First-principles data

According to WC, Mn2NiZnC [P4/mmm] (up-up-down spin configuration) has a magnetic moment per atom of 0.27 μB per atom. According to r2SCAN meta-GGA, CrNi6Sb [P4/mmm] (under uniaxial strain of -1.6% in the [110] direction) has a magnetic moment per atom of 0.35 μB per atom. According to PBE+U, KCu3V4O12 [R-3] has a magnetic moment per atom of 0.00 μB per atom. At the WC level, B2 CuTi [Pm-3m] (remark: doubtful) shows a magnetic moment per atom of 0.43 μB per atom. At the DFT (PBEsol) level, CrZn [P4/nmm] (↑↑↓↓) shows a magnetic moment per atom of 0.00 μB per atom. According to TM, UFe2Si2 [I4/mmm] (+2.25% biaxial strain in the (001) plane, other dimensions held) has a magnetic moment per atom of 0.26 μB per atom. According to r2SCAN meta-GGA, Ca2LuCo7P3 [I-4m2] (remark: doubtful: the cell isn't fully relaxed) has a magnetic moment per atom of 0.37 μB per atom. At the DFT (PBEsol) level, CrMnPd6 [P4/mmm] shows a magnetic moment per atom of 0.83 μB per atom.